Calculations on Rb2Pd3US6 (Fmmm) with DFT-r2SCAN yield an average partial charge on rubidium by Bader partitioning of 0.85 e, an average partial charge on palladium by Bader partitioning of 0.28 e, an average partial charge on uranium by Bader partitioning of 2.08 e and an average partial charge on sulfur by Bader partitioning of -0.77 e.

Calculations on Ni5CuGa2 (Pbam) with DFT-r2SCAN yield an average partial charge on nickel by Bader partitioning of -0.17 e, an average partial charge on copper by Bader partitioning of -0.05 e and an average partial charge on gallium by Bader partitioning of 0.44 e.

Calculations on Sr2CaP2 (Cmc21) with r2SCAN+rVV10 yield an average partial charge on strontium by Bader partitioning of 1.42 e, an average partial charge on calcium by Bader partitioning of 1.34 e and an average partial charge on phosphorus by Bader partitioning of -2.09 e.

With DFT-r2SCAN, we obtain for ordered CaMg0.5Zn1.5In2 (P-4m2) an average partial charge on calcium by Bader partitioning of 1.40 e, an average partial charge on magnesium by Bader partitioning of 1.46 e, an average partial charge on zinc by Bader partitioning of -0.47 e and an average partial charge on indium by Bader partitioning of -0.71 e.

Calculations on K2Pt(CN)4I2 (P21/c) with DFT-r2SCAN yield an average partial charge on potassium by Bader partitioning of 0.89 e, an average partial charge on platinum by Bader partitioning of 0.74 e, an average partial charge on carbon by Bader partitioning of 0.88 e, an average partial charge on nitrogen by Bader partitioning of -1.42 e and an average partial charge on iodine by Bader partitioning of -0.18 e.

Calculations on RbNa2Cd2F7 (I4/mmm) with DFT-r2SCAN yield an average partial charge on rubidium by Bader partitioning of 0.92 e, an average partial charge on sodium by Bader partitioning of 0.90 e, an average partial charge on cadmium by Bader partitioning of 1.49 e and an average partial charge on fluorine by Bader partitioning of -0.81 e.

With DFT-r2SCAN, we obtain for orthorhombic PbCrO4 an average partial charge on lead by Bader partitioning of 1.59 e, an average partial charge on chromium by Bader partitioning of 2.17 e and an average partial charge on oxygen by Bader partitioning of -0.94 e.

Calculations on ordered YPd2Ge0.5Si1.5 (P-4m2) with DFT-r2SCAN yield an average partial charge on yttrium by Bader partitioning of 1.78 e, an average partial charge on palladium by Bader partitioning of -1.07 e, an average partial charge on germanium by Bader partitioning of 0.04 e and an average partial charge on silicon by Bader partitioning of 0.22 e.

With DFT-r2SCAN, we obtain for Zr2Ni3Zn (P63/mmc) an average partial charge on zirconium by Bader partitioning of 1.37 e, an average partial charge on nickel by Bader partitioning of -0.79 e and an average partial charge on zinc by Bader partitioning of -0.39 e.

With r2SCAN+rVV10, we obtain for La4OsBr4 (C2/c) an average partial charge on lanthanum by Bader partitioning of 1.39 e, an average partial charge on osmium by Bader partitioning of -2.44 e and an average partial charge on bromine by Bader partitioning of -0.78 e.

With DFT-r2SCAN, we obtain for BaSn2 (I41/amd) an average partial charge on barium by Bader partitioning of 1.28 e and an average partial charge on tin by Bader partitioning of -0.64 e.

With r2SCAN+rVV10, we obtain for Ca2EuSbBr3 (P4/mmm) an average partial charge on calcium by Bader partitioning of 1.50 e, an average partial charge on europium by Bader partitioning of 1.43 e, an average partial charge on antimony by Bader partitioning of -1.93 e and an average partial charge on bromine by Bader partitioning of -0.83 e.

With DFT-r2SCAN, we obtain for La3Co2Si4 (C2/m) an average partial charge on lanthanum by Bader partitioning of 1.34 e, an average partial charge on cobalt by Bader partitioning of -0.64 e and an average partial charge on silicon by Bader partitioning of -0.69 e.

With DFT-r2SCAN, we obtain for Co2RhGa3 (P4/mmm) an average partial charge on cobalt by Bader partitioning of -0.31 e, an average partial charge on rhodium by Bader partitioning of -0.69 e and an average partial charge on gallium by Bader partitioning of 0.44 e.

With DFT-r2SCAN, we obtain for Cs2TlIn3F12 (R-3m) an average partial charge on cesium by Bader partitioning of 0.95 e, an average partial charge on thallium by Bader partitioning of 0.90 e, an average partial charge on indium by Bader partitioning of 2.20 e and an average partial charge on fluorine by Bader partitioning of -0.78 e.

With DFT-r2SCAN, we obtain for Cu2CdGeTe2S2 (Fmm2) an average partial charge on copper by Bader partitioning of 0.39 e, an average partial charge on cadmium by Bader partitioning of 0.76 e, an average partial charge on germanium by Bader partitioning of 0.86 e, an average partial charge on tellurium by Bader partitioning of -0.36 e and an average partial charge on sulfur by Bader partitioning of -0.84 e.

Calculations on CsMgPuS3 (Cmcm) with r2SCAN+rVV10 yield an average partial charge on cesium by Bader partitioning of 0.82 e, an average partial charge on magnesium by Bader partitioning of 1.66 e, an average partial charge on plutonium by Bader partitioning of 1.81 e and an average partial charge on sulfur by Bader partitioning of -1.43 e.

Calculations on FeCoRuAl (F-43m) with DFT-r2SCAN yield an average partial charge on iron by Bader partitioning of 0.43 e, an average partial charge on cobalt by Bader partitioning of -0.60 e, an average partial charge on ruthenium by Bader partitioning of -1.75 e and an average partial charge on aluminum by Bader partitioning of 1.91 e.

With DFT-r2SCAN, we obtain for LiScS2 (R-3m) an average partial charge on lithium by Bader partitioning of 0.91 e, an average partial charge on scandium by Bader partitioning of 1.88 e and an average partial charge on sulfur by Bader partitioning of -1.39 e.

With r2SCAN+rVV10, we obtain for C8H8O5 (P-1) an average partial charge on carbon by Bader partitioning of 0.59 e, an average partial charge on hydrogen by Bader partitioning of 0.16 e and an average partial charge on oxygen by Bader partitioning of -1.20 e.

Calculations on NiFe5O8 (C2/m) with r2SCAN+U yield an average partial charge on nickel by Bader partitioning of 1.32 e, an average partial charge on iron by Bader partitioning of 1.79 e and an average partial charge on oxygen by Bader partitioning of -1.28 e.

With DFT-r2SCAN, we obtain for HfRhCu4 (F-43m) an average partial charge on hafnium by Bader partitioning of 1.73 e, an average partial charge on rhodium by Bader partitioning of -0.78 e and an average partial charge on copper by Bader partitioning of -0.24 e.

Calculations on Ca2Zn4Ge3Si (P-4m2) with DFT-r2SCAN yield an average partial charge on calcium by Bader partitioning of 1.42 e, an average partial charge on zinc by Bader partitioning of 0.06 e, an average partial charge on germanium by Bader partitioning of -0.85 e and an average partial charge on silicon by Bader partitioning of -0.51 e.

With DFT-r2SCAN, we obtain for Ga4GeS7 (Pc) an average partial charge on gallium by Bader partitioning of 1.31 e, an average partial charge on germanium by Bader partitioning of 0.91 e and an average partial charge on sulfur by Bader partitioning of -0.88 e.